Calculated properties

formula  space group  case  theory  result
ZrTiCo2  Fm-3m  -2.4% biaxial strain in the (111) plane, other dimensions held  LDA  magnetic moment 0.00 μB/atom
C₆H₂F₂N₂O  P2₁2₁2₁, No. 19  -  rVV10  V/N 11.2 Å³ per atom
YbIrIn₅  P4/mmm, No. 123  -  r2SCAN+SOC  N(E) within ~0.2 eV of EF 0.354 states/eV per atom
TiZr₃S₄Se₄  P3m1, No. 156  -1% uniaxial strain along [1-100]  TASK  computed minimum direct energy gap 0.822 eV